Compound & Symmetry & Case & Functional & Result & observed \\
\hline
orthorhombic SnB$_4$S$_7$ & Pmn2$_1$, No. 31 & - & r²SCAN & shear modulus 53 GPa; Young's modulus 123 GPa & - \\
triclinic Au$_2$Pd$_7$O$_{10}$(11$\bar{3}$) slab & P$\bar{1}$, No. 2 & - & r²SCAN & work function 6.04 eV & - \\
Ca2V2O7 & C2/m & - & r2SCAN+U & volume 14.7 Å³/atom & - \\
orthorhombic NiPrC$_2$ & Amm2, No. 38 & - & r²SCAN & bulk modulus 149 GPa & - \\
monoclinic barium bismuthate(110) slab & C2/m, No. 12 & - & r²SCAN & surface energy 0.52 J/m2 & - \\
cubic NbTi$_3$N$_4$ & Pm$\bar{3}$m, No. 221 & - & anisotropic Eliashberg theory in r2SCAN & superconducting temperature by anisotropic Eliashberg theory in r2SCAN 23.6 K & - \\
Hf2Nb9Tc & P4/mmm & - & r²SCAN & density 9.80 g/cm³; energy above competing phases 21 meV/atom; cohesive energy 6.48 eV/atom; states at Fermi level 1.24 per eV per atom & - \\
tetragonal ZnGeN$_2$ (zinc germanium nitride) & I$\bar{4}$2d, No. 122 & temperature: 300 & Boltzmann equation in PET-MAD, on a structure that the potential relaxed and DFT didn't & share of the lattice thermal conductivity that is tunnelling between modes at 300 K by the Boltzmann equation in a learned potential 0.56 %; share of the heat-carrying phonons' scattering that is by four-phonon collisions at 300 K by the Boltzmann equation in a learned potential 3.5 %; free path beyond which half of the heat is carried at 300 K by the Boltzmann equation in a learned potential 302.6 nm; lattice thermal conductivity along a at 300 K by the Boltzmann equation in a learned potential 62.42 W/(m K); lattice thermal conductivity along b at 300 K by the Boltzmann equation in a learned potential 62.42 W/(m K); lattice thermal conductivity along c at 300 K by the Boltzmann equation in a learned potential 67.49 W/(m K) & - \\
tetragonal CuAg$_2$AsSe$_4$ & I$\bar{4}$2m, No. 121 & - & HSE06 & energy of formation -0.15 eV/atom & - \\
rhombohedral SnCuPdMg$_2$Sb & R3m, No. 160 & - & r2SCAN+rVV10 & volume 20.0 Å³/atom & - \\
Na3Cu3SeS2 & Cmcm & - & r2SCAN+rVV10 & energy of formation -0.68 eV/atom & - \\
monoclinic CuC$_2$H$_6$SeCl & P2$_1$/c, No. 14 & - & the Bethe-Salpeter equation (on r2SCAN's bands) & binding energy of the lowest singlet exciton by the Bethe-Salpeter equation 1.282 eV; height of the lowest singlet exciton above the lowest triplet 166.5 meV; best-polarised oscillator strength of the first bright exciton 2.2 per nm³; total oscillator strength of the first bright exciton 0.72 per nm³; separation of the lowest singlet from the first that isn't dark 17 meV; height of the first bright exciton above the lowest singlet 374 meV & - \\
δ-tungsten carbide & - & - & GGA-PBEsol & density 15.81 g/cm³; energy above competing phases -168 meV/atom; states at Fermi level 0.15 per eV per atom & density 15.7 g/cm³ (α, hexagonal, 293 K) \\
rhombohedral Ge$_2$O$_3$ & R$\bar{3}$c, No. 167 & - & HSE06 & electronic permittivity 3.12; lowest optical vibration at Γ 33 cm⁻¹; highest vibration at Γ, with the longitudinal shift 964 cm⁻¹ & - \\
rhombohedral V$_2$GaNa$_3$O$_4$ & R$\bar{3}$m, No. 166 & - & r²SCAN & width of the clear window above the lowest plasmon 0.00 eV; chroma C* 9; lightness L* 80; redness a* 2; yellowness b* 9; least plasma energy over polarisations 0.16 eV & - \\
trigonal ScAgSe$_2$ & P3m1, No. 156 & - & HSE06 & computed band gap 2.07 eV & - \\